Simulation summary

Calculations on tetragonal HfTi2Ni2 (P4/mbm) with r²SCAN yield a D(EF) of 0.94 per eV per atom.